DFT results

MACE-MPA-0 (machine-learned potential) run on platinum palladium silicide (Pt3PdSi4) in Pm, #6, biaxial ε∥ = +1%, (010) plane finished: energy relative to the unstrained cell = 2.091 meV/atom, mean in-plane stress, positive in tension = 2.207 GPa
PBE run on intermetallic Pd2AgSn2 in P3m1, #156 finished: density of states within about 0.2 eV of the Fermi level = 0.349 states/eV per atom